compound & system & functional & remark & result \\
\hline
4H-silicon carbide & titanium interstitial defect, chemical potentials referenced to the elemental phases & HSE & a lower state may be missing; a hybrid suits this metal reservoir poorly; not checked against measurements & formation energy with Fermi level in mid gap 5.53 eV; most stable charge with Fermi level in mid gap 2 e; formation energy with Fermi level at valence band top (charge +4) 1.44 eV; formation energy with Fermi level at valence band top (charge +3) 1.66 eV; formation energy with Fermi level at valence band top (charge +2) 2.39 eV; formation energy with Fermi level at valence band top (charge +1) 4.28 eV \\
crystalline SiF₄ & hypothetical molecular solid isotypic with the germanium analogue, I4̄3m, Z(primitive) = 1 & PBE0-D4//rev-vdW-DF2 & the same calculation in rev-vdW-DF2 missed its lab check on differences between like compounds; melting and decomposition are ignored & log10 of the vapor pressure in Pa (-175 °C) -6.7; log10 of the vapor pressure in Pa (-125 °C) -0.1; log10 of the vapor pressure in Pa (-75 °C) 3.1; log10 of the vapor pressure in Pa (25 °C) 6.2; sublimation temperature at a vapor pressure of 1 Torr 179 K \\
amorphous indium-gallium oxide (1:1 In:Ga) & Ga atom (bonded to 5 O at 1.88 to 2.03 Å), pristine, quenched model 1 & HSE06 on r2SCAN geometries & such values missed their lab check; a learned potential made the glass & quadrupole coupling C_Q of ⁷¹Ga -9.9 MHz \\
α-AlF₃(011̄2) with an added AlF₃ monomer & reaction AlBr* + F* + HBr(g) → AlBr2* + HF(g) at the added Al atom (originally bonded to 5 F), in-plane supercell area: 1.92 nm2 & rev-vdW-DF2//r2SCAN+rVV10 & not checked against measurements; a state may be metastable & reaction energy of the ligand's uptake 0.42 eV \\